Computed values

MACE-MPA-0 (machine-learned potential) gives Cr6GaAl (space group Pm-3) a speed of sound (longitudinal, polycrystalline) of 6.944 km/s, a shear sound speed (polycrystalline) of 4.053 km/s and a Debye temperature (elastic) of 580.3 K.